{"compound": "AlSb", "space_group": "F-43m", "system": "(110) surface plane, 19.6 Å thin film", "experiment": "electron affinity 3.6 eV (single crystal, (110) face, 300 K)", "method": "WC", "conduction band minimum below the vacuum level [eV]": 4.29}